Simulation summary

reaction Ru(cymene)(tmm)* → Ru(cyclo[C(C(CH3)2)CHCHC(CH3)CHCH])(tmm)* + H* on Ru(0001) precovered with 5.0 H per nm², 1.59 nm² cell, cymene: p-cymene, tmm: trimethylenemethane
functional: harmonic transition-state theory on RPBE//rev-vdW-DF2
remark: the search may have missed a lower arrangement of the layer; any barrier to entering the layer is left out; may be too fast, as any rise to the separated fragments isn't counted
log₁₀ of the reaction probability per gas-surface collision at 300 °C, without blocking by the layer: -18.4

reaction N2H4* → 2 NH2* on Mo(110) precovered with 1.7 PhEt per nm², 1.75 nm² cell, PhEt: ethylbenzene
functional: harmonic transition-state theory on r2SCAN+rVV10//rev-vdW-DF2
remark: the same calculation in rev-vdW-DF2 missed its lab check on clean surfaces' barriers; the search may have missed a lower arrangement of the layer; any barrier to entering the layer is left out
log₁₀ of the reaction probability per gas-surface collision at 300 °C, without blocking by the layer: 0.0